r2SCAN meta-GGA predicts that KHgP₃O₉ (#19) has an energy separation between the two highest valence bands of 0.00 eV.
r2SCAN meta-GGA predicts that In₄GaSn₂ (#166) has a λ at the reflectance dip of 540 nm and a reflectance at the dip of 75 %.